Simulation summary

At the HSE level, Li2GaAlO4 [C2/m] shows a calculated Eg (direct) of 7.05 eV.
At the r2SCANh level, Li4CuAlSe4 [I222] shows a calculated Eg (direct) of 3.48 eV, a density of 3.85 g/cm^3 and an E_compound − E_competing phases of 66 meV atom⁻¹.
At the HSE level, trigonal As2 Ge2 Te5 [#164] shows a calculated Eg (direct) of 0.60 eV.
At the GGA-PBE level, monoclinic Rb3BO3 (rubidium orthoborate) [#11] (treated as non-magnetic) shows a calculated Eg (direct) of 2.04 eV.
According to HSE, α-CdSO4 [Pmn21] has a calculated Eg (direct) of 5.45 eV, a density of 4.57 g/cm^3 and an E_compound − E_competing phases of 10 meV atom⁻¹. When CdSO4 (Pmn21) is measured, the density is 4.7 g/cm³ (288 K).
According to HSE, LiNbN2 [P2/c] has a calculated Eg (direct) of 2.41 eV.
At the HSE level, rhombohedral Cu1 F6 Ni1 [#148] shows a calculated Eg (direct) of 1.61 eV.
At the HSEsol level, rhombohedral Ca1 Hg1 O2 [#166] shows a calculated Eg (direct) of 4.15 eV, a density of 6.73 g/cm^3 and an E_compound − E_competing phases of -113 meV atom⁻¹.
According to HSE, orthorhombic Ba3 Bi1 Cs1 Pb1 [#26] has a calculated Eg (direct) of 0.39 eV.
According to HSE, stannite Cu2CdSiTe4 [I-42m] has a calculated Eg (direct) of 1.32 eV.
According to r2SCAN+U, Ni2PdCl6 [C2/m] has a calculated Eg (direct) of 1.43 eV.
According to HSE, tetragonal Ni1 O6 W2 [#136] has a calculated Eg (direct) of 1.74 eV.
According to HSE, orthorhombic MnS2 (manganese disulfide) [#58] has a calculated Eg (direct) of 1.14 eV.
At the r2SCANh level, Mg2ZnN2 [P21/m] shows a calculated Eg (direct) of 2.04 eV and a density of 4.21 g/cm^3.
At the HSE level, rhombohedral Ag1 Br6 Pd1 Tl1 [#146] shows a calculated Eg (direct) of 1.17 eV.
According to HSE, tetragonal SrWO4 (strontium tungstate) [#121] has a calculated Eg (direct) of 6.16 eV.
At the GGA-PBE level, orthorhombic Cr1 Na2 Se2 [#63] shows a calculated Eg (direct) of 1.06 eV.
According to HSE, monoclinic N6 Re1 Ta1 Y2 [#5] has a calculated Eg (direct) of 2.87 eV.
According to HSE, monoclinic Ba3 Mn1 O5 Pd1 [#15] has a calculated Eg (direct) of 1.54 eV, a density of 6.43 g/cm^3 and an E_compound − E_competing phases of 102 meV atom⁻¹.
According to HSE, orthorhombic beta-lithium aluminum oxide has a calculated Eg (direct) of 7.10 eV.
According to r2SCAN+U, monoclinic Mn1 O6 Si2 Zn1 [#15] has a calculated Eg (direct) of 2.93 eV.
At the r²SCAN level, tetragonal O5 Ra3 Si1 [#140] shows a calculated Eg (direct) of 3.85 eV.
At the r2SCAN+rVV10 level, orthorhombic Ag1 Cl4 V1 [#43] shows a calculated Eg (direct) of 0.64 eV.
At the HSE level, TlPaOBr4 [C2/m] shows a calculated Eg (direct) of 3.48 eV.
At the HSE level, Li3NbS4 [P-43m] shows a calculated Eg (direct) of 4.07 eV.
At the HSE level, SnPS3 [Pc] shows a calculated Eg (direct) of 2.90 eV.
At the r2SCAN+U level, orthorhombic F6 K1 Mn1 V1 [#74] shows a calculated Eg (direct) of 1.78 eV.
At the HSE level, orthorhombic Ac1 Bi1 Fe2 O6 [#26] shows a calculated Eg (direct) of 3.88 eV.
According to r2SCAN+U, monoclinic Mg1 Mn1 Na2 O4 [#10] has a calculated Eg (direct) of 2.24 eV.
According to HSEsol, wurtzite magnesium telluride has a calculated Eg (direct) of 3.28 eV, a calculated Eg (with SOC) of 3.00 eV, a density of 3.81 g/cm^3 and an E_compound − E_competing phases of -475 meV atom⁻¹. Experiment gives it a band gap of 3.49 eV (β, wurtzite, direct) and a density of 3.85 g/cm³ (wurtzite).
At the r2SCAN+U level, hexagonal Cr1 O2 Rb1 [#194] shows a calculated Eg (direct) of 3.21 eV.
At the r2SCANh level, tetragonal K1 Mg1 Sb1 [#129] shows a calculated Eg (direct) of 2.15 eV, a density of 3.22 g/cm^3 and an E_compound − E_competing phases of -126 meV atom⁻¹.